Computed values

Compound, Functional, Result
"Sb-doped a-Ti0.50Si0.50/Si contact sample 10 (dopant on Si site 2, layer 1, coordination: 2 Ti + 2 Si)", "PET-MAD (a learned potential, unrelaxed)", dopant segregation energy referenced to the bulk -1.12 eV
"Al_Si defect at film site 1 of Si/a-Ti0.50Si0.50 interface sample 6 (coordination environment: 2 Ti, 4 Si)", "PET-MAD (a learned potential, unrelaxed)", dopant segregation energy referenced to the bulk -0.579 eV
"substitutional Se dopant on the Si site with 5 Ti and 2 Si neighbours (site 2) in an amorphous Ti0.50(Si,Ge)0.50 contact layer on Si0.5Ge0.5 (sample 4)", "PET-MAD (a learned potential, unrelaxed)", dopant segregation energy referenced to the bulk -1.57 eV
"As for Si in plane 2 (site 2, with 1 Ti and 4 Si as neighbours) at a contact of amorphous Ti0.50Si0.50 on Si, sample 26", "PET-MAD (a learned potential, unrelaxed)", dopant segregation energy referenced to the bulk 0.134 eV
"B for Si in plane 4 (site 1, with 4 Si as neighbours) at a contact of amorphous Ti0.50Si0.50 on Si, sample 26", HSE06 with spin–orbit coupling, dopant segregation energy referenced to the bulk -1.00 eV; ΔΦBn 0.657 eV
"Sn_Si at the a-Mo0.33Si0.67/Si contact (plane 4, site 1, 4 Si neighbours, sample 2)", HSE06 with spin–orbit coupling, dopant segregation energy referenced to the bulk 0.00512 eV; ΔΦBn -0.165 eV
"Ga_Si defect at film site 7 of Si/a-Ti0.50Si0.50 interface sample 15 (coordination environment: 7 Ti, 1 Si)", "r2SCAN (VASP, relaxed)", dopant segregation energy referenced to the bulk -0.776 eV; ΔΦBn 0.00451 eV; dopant-induced volume change 1.65 Å³
"Sn-doped a-Ti0.50Si0.50/Si contact sample 23 (dopant on Si site 3, layer 1, coordination: 3 Ti + 3 Si)", "PET-MAD (a learned potential, unrelaxed)", dopant segregation energy referenced to the bulk -0.214 eV
"P-doped a-Ti0.50(Si,Ge)0.50/Si0.5Ge0.5 junction (dopant in place of Ge at film site 8, adjacent to 6 Ti and 1 Ge, sample 6)", "r2SCAN (VASP, relaxed)", dopant segregation energy referenced to the bulk -2.03 eV; ΔΦBn -0.0182 eV; dopant-induced volume change -4.58 Å³
"substitutional As on Ge site 5 (2 Ti, 2 Ge and 2 Si neighbors) in the amorphous Ti0.50(Si,Ge)0.50 contact film on Si0.5Ge0.5 (sample 11)", "r2SCAN (VASP, relaxed)", dopant segregation energy referenced to the bulk -0.877 eV; ΔΦBn -0.0251 eV; dopant-induced volume change 1.52 Å³
"Si0.5Ge0.5/amorphous Ti0.50(Si,Ge)0.50 interface (sample 6) with B in place of Si at site 1 of layer 3 (neighboring atoms: 2 Ge and 2 Si)", HSE06 with spin–orbit coupling, dopant segregation energy referenced to the bulk -0.534 eV; ΔΦBn 0.416 eV
"Ga_Si at the a-Co0.50Si0.50/Si contact (plane 4, site 1, 4 Si neighbours, sample 2)", "r2SCAN (our DFT code, unrelaxed)", dopant segregation energy referenced to the bulk -0.0341 eV; ΔΦBn 0.384 eV